crystal; symmetry; case; functional; remark; result
Si(111), with one OH on each top Si atom; -; ordered monolayer of the silanetriol C18H40O3Si (O-H* + R-Si(OH)3 → O-Si(OH)2R* + H2O, R = octadecyl), molecules packed at 3.13 per nm², 2 to a cell; r2SCAN+rVV10 on rev-vdW-DF2 geometries; "not checked against measurements; the silanes aren't cross-linked"; per-molecule reaction energy ΔEr (from the uncoated surface and gaseous reactant, ΔEr < 0 favorable) -2.44 eV
reaction Zn(C2H5)2* → Zn(C2H5)* + C2H5* on Ru(0001) precovered with 3.1 Me-amd per nm²; -; 1.59 nm² cell, Me-amd: N,N'-dimethylacetamidinate; rev-vdW-DF2; "this method missed its lab check on clean surfaces' barriers; the clean surface's cell may differ in width; the clean surface's value is doubtful"; transition-state energy relative to that on the clean surface, both referenced to the gas phase 0.56 eV
gallium zinc oxide (amorphous, 1 Ga per 1 Zn); -; "O atom (neighbours Ga at 1.92 Å (which has 4 O), Zn at 2.00 Å (4 O), Zn at 2.01 Å (4 O), Zn at 2.15 Å (4 O); 3.04 Å from the defect) at an O vacancy (charge 0; the missing O was bonded to 2 Ga and 1 Zn; nearest metals Ga at 1.7 Å, Zn at 1.9 Å, Ga at 2.9 Å, Ga at 3.0 Å and Ga at 3.6 Å), 1 eV broadening, energies calibrated against the measured ZnO peak"; r2SCAN with a full core hole; "not checked against measurements; a learned potential made the glass; includes a lasting rearrangement of the glass"; "cross section at the 1st of 3 maxima in the O K-edge NEXAFS spectrum 1.22 Mb; O K-edge XANES peak height (absolute cross section, 2nd of 3 peaks) 1.15 Mb; absolute height of the 3rd of 3 oxygen K-edge absorption peaks 0.45 Mb"
indium gallium oxide (amorphous, 1 In per 5 Ga); -; In atom (bonded to 5 O at 2.04 to 2.60 Å), defect-free, melt-quenched sample 3; r²SCAN; "such values missed their lab check, which had only other elements; a learned potential made the glass; the sign means little, as η is near 1"; "C_Q (e²qQ/h) of ¹¹⁵In -206 MHz; quadrupolar asymmetry parameter ηQ 0.99"
4H-silicon carbide; P63mc, #186; complex formed by antisite silicon on the carbon sublattice and carbon-site sulfur, 4H polytype, charge state 0, first C site: 4 Si neighbours at 1.88–1.90 Å, second C site: 4 Si neighbours at 1.89 Å; r²SCAN; such values missed their lab check; "C 1s EB(defective) − EB(pristine) in the initial-state picture for an atom 3.4 Å from the defect centre -0.01 eV; C 1s EB(defective) − EB(pristine) in the initial-state picture for an atom 3.5 Å from the defect centre 0.35 eV; C 1s EB(defective) − EB(pristine) in the initial-state picture for an atom 3.9 Å from the defect centre 0.35 eV; C 1s binding energy shift from the defect-free crystal in the initial-state approximation, for one atom 4.1 Å from the defect centre (lower value of 2 site types at this distance) -0.03 eV; initial-state C 1s core-level binding energy shift relative to the pristine crystal for an atom 4.1 Å from the defect center (higher value of 2 inequivalent site types at that distance) 0.32 eV; C 1s binding energy shift from the defect-free crystal in the initial-state approximation, for one atom 4.5 Å from the defect centre (lower value of 2 site types at this distance) -0.11 eV"
Mo (molybdenum); Im-3m, #229; ordered alloy with Ti on 1 of 16 Mo sites, Mo15Ti cell in Pm-3m, no net charge, uniaxial-stress tension in [100], other stress components zero; r²SCAN; -; "volume change at 15% tensile strain 6.0 %; volume change at 17.5% tensile strain 6.2 %"
non-crystalline In–Ga–Zn oxide with [In]:[Ga]:[Zn] = 1:4:1; -; "O atom (bonded to 3 Ga; 2.56 Å from the defect) at an O vacancy (charge +2; the missing O was bonded to 2 Ga and 1 Zn; nearest metals Ga at 2.1 Å, Ga at 2.4 Å, Ga at 2.8 Å, Ga at 3.0 Å and Zn at 3.2 Å)"; LAK on r2SCAN geometries; "such values missed their lab check; a learned potential made the glass"; ¹⁷O quadrupolar coupling constant C_Q 5.98 MHz
P42/nmc tetragonal HfO2:(Sc,H), Sc on 6.25% of cation sites, H on 3.12% of anion sites; -; cell and ions relaxed to zero stress, single Hf30Sc2O62H2 SQS cell; PBEsol; not checked against measurements; "shortest axis of the pseudocubic unit cell 5.043 Å; intermediate axis length of the pseudocubic unit cell 5.044 Å; longest pseudocubic axis 5.159 Å"
interstitial hydrogen near the interface between amorphous Al2O3 and monolayer MoS2; -; 0.3 Å into the monolayer MoS2 from interface 2, bonded to 1 O at charge +1, bonded to 1 S at charge -1, Fermi level at the VBM of monolayer MoS2, against H2 molecules; r2SCAN+rVV10; "one site in one model; not checked against measurements"; "defect formation energy in charge state 0 1.37 eV; defect formation energy in charge state -1 3.00 eV"
isolated In adatom on the bare TiC(100) surface; -; -; r2SCAN+rVV10; -; "nearest-neighbour distance to C at the saddle point for the most facile hop 2.74 Å; Δz from the clean surface's topmost atom, at the saddle point of the hop with the lowest activation energy 2.37 Å; Bader charge at the saddle point for the most favorable hop 0.46 e; Hirshfeld spin moment (absolute value) of the diffusing adatom at the top of the lowest hopping barrier 0.00 μB"
amorphous In-Ga-Zn oxide (In:Ga:Zn = 2:3:1); -; Ga atom (bonded to 4 O at 1.81 to 1.86 Å), defect-free, quenched sample 5; r²SCAN; "such values missed their lab check; a learned potential made the glass"; "gallium-71 quadrupolar coupling C_Q 13.6 MHz; quadrupolar asymmetry parameter ηQ 0.72"
clean Ge(100)-p(2×2) surface with asymmetric dimers; -; "C atom (in C6H18HfN3; bonded to 3 H and N; one of 6 alike) of the adsorbed product of the step Hf(NMe2)4 → Hf(NMe2)3* + NMe2*, surface concentration Γ = 0.78 nm⁻²"; r2SCAN ΔSCF on r2SCAN+rVV10 geometries; "not checked against measurements; the product may have lower forms"; "core-level shift of C 1s, referenced to C bonded to 3 H and N in isolated Hf(NMe2)4, mean of 8 such atoms -0.29 eV; initial-state part of the C 1s shift relative to C bonded to 3 H and N in gaseous Hf(NMe2)4, a mean over 8 such atoms 1.51 eV; ΔEFS(C 1s) vs. ⟨C(3 H, N)⟩ over 8 atoms in Hf(NMe2)4(g) -1.80 eV"
strontium and germanium co-doped zinc blende GaN, 16.7 at.% Sr and 16.7 at.% Ge on the cation sublattice; -; cell and ions relaxed to zero stress, single Ga32Sr8Ge8N48 SQS cell; r2SCAN+rVV10; -; "average QTAIM atomic charge of Ga 1.62 e; average QTAIM atomic charge of Ge 2.00 e; average QTAIM atomic charge of Sr 1.44 e; average QTAIM atomic charge of N -1.65 e"
the reaction Ir(MeCp)(chd)* → Ir(MeCp)* + chd* on Ir(211) precovered with 5.5 H per nm²; -; 1.82 nm² cell, chd: 1,3-cyclohexadiene; r2SCAN+rVV10//rev-vdW-DF2; "the same calculation in rev-vdW-DF2 missed its lab check on clean surfaces' barriers; the clean surface's value is doubtful"; transition-state energy relative to that on the clean surface, both referenced to the gas phase 1.24 eV
isolated Re adatom on θ-TaN (0001) whose next N sites are all taken by NH; -; prior to any reaction with the substrate; r2SCAN+rVV10; "this method missed its lab check; rests on an intact structure that is metastable against reacting with the surface; the program warned about an electronic state; the slab's magnetism may be an artefact; an idealized termination"; energy released on adsorbing a free atom from vacuum (positive if exothermic) 3.25 eV
β-gallium oxide; C2/m, #12; complex formed by gallium-site silicon and gallium-site lithium, charge 0, spin 1/2, on the Ga site with 4 O at a mean 1.84 Å and the Ga site with 4 O at a mean 1.84 Å, about C1 symmetry, nucleus: Ga with 4 O at 1.81 to 1.89 Å, 1.89 Å from the atom with the most spin; HSE06; the isotropic part lacks core polarization; "⁶⁹Ga isotropic hyperfine coupling -83.1 MHz; b(⁶⁹Ga) (axial hf term, A∥ = a + 2b) 1.39 MHz"